With GGA-PBEsol, we obtain for 413 MAX phase AlTi4N3 (under biaxial strain of -2% in the (0001) plane) (remark: without LO-TO splitting) a highest phonon wavenumber at q = 0 (without LO–TO splitting) of 645 cm-1. Experimentally, unstrained AlTi4N3 (P63/mmc) has a highest zone-centre phonon of 596 cm⁻¹ (highest Raman-active mode, E1g, Raman spectroscopy). Calculations on CrTiC2 (P4/mmm) with PET-OMat-S (machine-learned potential) (remark: without LO-TO splitting) yield a highest phonon wavenumber at q = 0 (without LO–TO splitting) of 664 cm-1. With PET-OMat-S (machine-learned potential), we obtain for B2 ruthenium monosilicide (+3.6% shear, axes [001] and [110]) (remark: without LO-TO splitting) a highest phonon wavenumber at q = 0 (without LO–TO splitting) of 274 cm-1. Calculations on GaB3N2P2 (P3m1) with PET-OMat-S (machine-learned potential) (remark: without LO-TO splitting) yield a highest phonon wavenumber at q = 0 (without LO–TO splitting) of 955 cm-1.